Computed values

DFT-HSE06 gives 3C-aluminum nitride a calculated band-gap energy of 4.6 eV. As measured, it has a band gap of 5.4 eV (zincblende, indirect).

DFT (LDA) predicts that Li2NbO6Ta [R3] (+2.25% isotropic strain within the (11-20) plane) has a me* of 0.95 m0.

DFT-PBE gives Ge3Si2Sn [I-4m2] a ΔHf of 0.1 eV per atom.

PET-OMat-S (machine-learned potential) gives InGa3P4 [R3m] (+2.4% uniaxial strain along [1-100]) an atomic volume of 23 Å³ per atom.

PBE+U predicts that Eu2Zn5Sb [Cmcm] has a net spin moment of 1.8 μ_B/atom.

r2SCANh gives Ge5Si [P-3m1] (-1% isotropic strain within the (0001) plane) a calculated band-gap energy of 0.8 eV.

PET-OMAD-S (machine-learned potential) gives Si2TaW [R-3m] (remark: doubtful: it relaxed to a cell whose proportions differ from the given one's by over 8%; without LO-TO splitting) a maximum zone-center phonon frequency (no LO-TO splitting) of 365 1/cm.

DFT-PBEsol predicts that ordered TaGa0.5Al0.5 [Pmmm] (-2.25% isotropic strain within the (001) plane) has an atomic volume of 16 Å³ per atom.

DFT-PBE gives MnSb2W [P-3m1] (at p = 6 GPa) a largest on-site spin moment of 2.334 μ_B.

DFT-PBE gives ordered Ga1.5Al0.5O3 [R3] (remark: doubtful: it includes the strain energy of another functional's geometry) a ΔHf of -2.1 eV per atom.

DFT-r2SCAN predicts that Ba2H3NO6 [P-62m] (+1% uniaxial strain parallel to [0001]) has a calculated band-gap energy of 3.1 eV.

r2SCAN+D3(BJ) predicts that ordered MoSe0.5Te1.5 [Pm] has a shortest Mo–neighbor distance in the first coordination shell of 2.515 Å and a maximum distance from Mo to its first-shell neighbors of 2.882 Å.

DFT-PBEsol gives HfN (hafnium nitride) [P63/mmc] a ρ_calc of 13.44 g/cm³, an avg. NN distance rNN of 2.288 Å, an a-axis lattice constant of 3.120 Å and an average Hf-site bond length (6 nearest neighbors) of 2.288 Å. Measurements on HfN (fcc, Fm-3m) find a density of 13.84 g/cm³ (theoretical density).

GW (G₀W₀@PBE) predicts that zinc-blende gallium nitride [F-43m] (+2.4% (001) biaxial strain, out-of-plane dimension fixed) has a calculated minimum direct band gap of 2.440 eV. Measurements on unstrained GaN (zinc blende, F-43m) find a band gap of 3.28 eV (direct).

DFT-PBEsol predicts that FeCoPdMn [Pmmm] has a net spin moment of 2.2 μ_B/atom.

DFT-PBE predicts that CoIr2NiSi4 [Pm] has an average Ir-site bond length (10 nearest neighbors) of 2.605 Å.